First-principles data

- CdZr2Mo [P4/mmm]: MS-B86bl (remark: doubtful) average Fermi velocity 3.598 10⁵ m/s
- L12 ZrAl3 [Pm-3m]: LDA (remark: doubtful) average Fermi velocity 7.057 10⁵ m/s
- WCo2Ni [P4/mmm], uniaxially strained by +2.4% along [001], zero transverse strain: PBEsol average Fermi velocity 2.343 10⁵ m/s, strain energy 8.356 meV atom⁻¹, uniaxial stress (tension positive) 9.872 GPa
- L12 TiCo3, +3% (110) biaxial strain, out-of-plane dimension fixed: PBEsol average Fermi velocity 2.295 10⁵ m/s, spin polarisation near the Fermi level -77.02 %, highest spin magnetic moment among all atomic sites 1.145 μ_B, strain energy 25.37 meV atom⁻¹, average in-plane stress (tensile positive) 12.92 GPa
- In2AgSb [Amm2], in the In2AuSb lattice: r2SCAN average Fermi velocity 8.951 10⁵ m/s
- TiRh [P4/mmm], +3% uniaxial strain along [001]: rSCAN average Fermi velocity 3.690 10⁵ m/s
- InBi [P-6m2], under uniaxial strain of -1% in the [0001] direction: LDA average Fermi velocity 9.404 10⁵ m/s
- AuAg [P21/m], on the lattice of AuIn: optPBE-vdW (remark: doubtful) average Fermi velocity 10.24 10⁵ m/s